| Crystal | Space group | Case | Method | Remark | Result |
|---|---|---|---|---|---|
| amorphous In-Ga-Zn oxide (In:Ga:Zn = 5:1:6) | - | Ga atom (bonded to 4 O at 1.83 to 1.90 Å), defect-free, quenched sample 3 | LAK on r2SCAN geometries | such values missed their lab check; a learned potential made the glass | ⁷¹Ga quadrupolar coupling constant C_Q 17.0 MHz |
| (In, F) co-doped rutile TiO$_2$ with 1 In replacing Ti and 1 F replacing O in 8 formula units | - | energetically most favorable arrangement found, stress-free monoclinic cell (Cm), referred to ideal rutile axes with a ≤ b | PBEsol on r2SCAN+rVV10 geometries | not checked against measurements | mean Born dynamical charge of oxygen in the a direction -2.89 e; bb component of the Born effective charge tensor averaged over O sites -2.89 e; avg. O Born effective charge (BEC, cc component) -3.34 e; mean Born dynamical charge of fluorine in the a direction -1.66 e; bb component of the Born effective charge tensor averaged over F sites -1.66 e; avg. F Born effective charge (BEC, cc component) -1.88 e |
| surface reaction SiIOC(CH$_3$)(CHC(CH$_3$)(O))(ads) → SiOC(CH$_3$)(CHC(CH$_3$)(O))(ads) + I(ads) on CsCl-type RuSi(110) with Ru/Si termination | - | - | rev-vdW-DF2 | - | transition-state Si–I bond length for the bond being broken 3.29 Å; magnitude of the imaginary frequency at the transition state in the rigid-slab approximation 34 cm^-1; net QTAIM charge on the adsorbate in the transition state -0.89 e; ΔZPE‡ (forward) -0.02 eV |
| gaseous ZnCl2(C2H4) | - | name: dichloro(ethylene)zinc | r2SCAN-D4//ωB97X-D3(BJ) | not checked against measurements | first vertical ionization energy 10.10 eV; vertical first electron affinity 0.37 eV; adiabatic EA 1.49 eV; negative-ion vertical detachment energy 2.49 eV |
| amorphous Al2O3 with 7.2 OH per nm² | - | MoOCl4 adsorbed, 1.11 nm² cell | r2SCAN+rVV10 | includes a surface proton's move; one patch of a glass that a learned potential made; the slab has a lower form | shortest distance from the molecule's Mo to the surface's O 2.04 Å; shortest distance from the molecule's Cl to the surface's H 2.07 Å; shortest distance from the molecule's O to the surface's H 2.22 Å; percentage elongation of the most stretched Mo-Cl bond of the adsorbate 12 %; adsorbate net charge from Bader analysis -0.23 e |
| the second transition state in the aqueous cleavage of the Si-Si bond of Si(SiH3)2(OH)-SiH3 (a cluster model of silicon) by HF2⁻ | - | no further explicit waters, etchant at 1 mol/L, associative path; at this point: Si-Si breaks and 2 H transfers | B3LYP-D4/C-PCM | - | distance between the central Si and the leaving Si 3.685 Å; absolute value of the imaginary frequency 57 cm^-1 |
| gas-phase oxygen transfer Ir(C2H4)Cp + N2O → IrO(C2H4)Cp + N2 | - | - | transition-state theory with Eckart tunneling on PW6B95-D3(BJ)//ωB97X-D3(BJ) | the same calculation in ωB97M-V missed its lab check on rates; spin-contaminated | log10 k at 100 °C (high-pressure limit, k in cm³ molecule⁻¹ s⁻¹) -18.3; log10 k at 200 °C (high-pressure limit, k in cm³ molecule⁻¹ s⁻¹) -17.4; log10 k at 300 °C (high-pressure limit, k in cm³ molecule⁻¹ s⁻¹) -16.8; log10 k at 400 °C (high-pressure limit, k in cm³ molecule⁻¹ s⁻¹) -16.3 |
| In-Ga-Zn oxide (amorphous, 4:1:1 metal atomic ratio) | - | O atom (bonded to 4 In; 3.36 Å from the defect) at an O vacancy holding one H (charge -1; as H on metal; the missing O was bonded to 3 In and 1 Zn; nearest metals Ga at 1.7 Å, In at 1.7 Å, In at 2.5 Å, In at 2.9 Å and Zn at 3.2 Å) | LAK on r2SCAN geometries | such values missed their lab check; a learned potential made the glass; metals trap two of the electrons, and in HSE06 such forms are almost never as stable as charge +1 | ¹⁷O quadrupolar coupling constant C_Q -1.98 MHz |
| trigonal LiNbO$_3$ | - | Sn dopant on a Li site | DFT-HSE06 | the host's gap is unsure | charge-state transition level (+1/+3) referenced to the VBM 4.18 eV; charge-state transition level (+1/+3) under the CBM 1.05 eV |
| LaSi2 | I41/amd | Si vacancy | r2SCAN + transition-state theory with r2SCAN vibrations | this method missed its lab check on diffusion in compounds | log10 of the defect diffusivity in the basal plane in cm²/s at 300 °C -7.3 |
| aqueous-phase [Cu(C$_2$H$_7$NO)(OH)] | - | linear, singlet, ligand bound by 1 amine N, protonated at alcohol O; ligand, in any protonation state: ethanolamine | B3LYP-D4/C-PCM with 12 explicit outer waters | - | average bond distance between Cu and the amine N of the ligand 1.922 Å; average Cu–OH bond length 1.864 Å; count of donated hydrogen bonds to outer-sphere water 2; H-bond count with outer waters (solute as acceptor) 4 |
| one Rh atom on free-standing monolayer h-BN with a single B vacancy, at 4% biaxial tension | - | - | RPBE on r2SCAN+rVV10 geometries | the same calculation in r2SCAN+rVV10 missed its lab check | E$_{bind}$ at the most favourable binding site, free-atom reference, positive when bound 7.92 eV; penetration transition-state energy vs. free atom -6.25 eV; energy change from an adatom on the pristine sheet to the most stable site -7.03 eV; energy relative to an adatom on the pristine sheet at the transition state for passing through -5.36 eV |